LiSrP (No. 129)
functional: PBEsol
elastic constant C13: 32.11 GPa
elastic constant C33: 62.27 GPa
elastic constant C44: 35.04 GPa
Poisson's ratio (Hill average): 0.215
longitudinal speed of sound in a polycrystal: 5.298 km/s
transverse speed of sound in a polycrystal: 3.191 km/s